DFT results

RPBE on r2SCAN geometries predicts that a recoiling B atom in BN (hexagonal BN structure, bonded to 3 N, 192-atom cell at 0 K, at r2SCAN+rVV10's lattice, kicked about 3° off [-1010], 3° from pointing at a bonded neighbour, on a line that passes 0.1 Å from the N atom 1.4 Å ahead, one trajectory after a recoil of 39.1 eV) (remark: not checked against measurements) has an energy stored in the relaxed damage of 8.87 eV.